Al2 C1 Cu1 Ti3 (Fd-3m) by r2SCAN meta-GGA → 3d-projected local density of states at the Fermi level per eV per titanium atom 0.88, 3d-projected local density of states at the Fermi level per eV per copper atom 0.069, 3p-projected local density of states at the Fermi level per eV per aluminum atom 0.14, 2p-projected local density of states at the Fermi level per eV per carbon atom 0.055
Pt1 V5 (C2/m) by r2SCAN meta-GGA → 3d-projected local density of states at the Fermi level per eV per vanadium atom 0.62, 5d-projected local density of states at the Fermi level per eV per platinum atom 0.21
In2 Ir2 Pd1 Sn1 Y3 (Amm2) by r2SCAN meta-GGA → 5p-projected local density of states at the Fermi level per eV per tin atom 0.61
La2Pd5Al3 (Ibam) by r2SCAN meta-GGA → 5d-projected local density of states at the Fermi level per eV per lanthanum atom 0.68, 4f-projected local density of states at the Fermi level per eV per lanthanum atom 0.085, 4d-projected local density of states at the Fermi level per eV per palladium atom 0.23, 3p-projected local density of states at the Fermi level per eV per aluminum atom 0.62